Computed values

## AlIn₅P₂As₄ (space group No. 8)
PET-OMAD-S+D3(BJ) (machine-learned potential) results
volume: 25.5 Å³ per atom

## MgCd2HgSe4 (space group Cm)
PBEsol results
volume: 27.9 Å³ per atom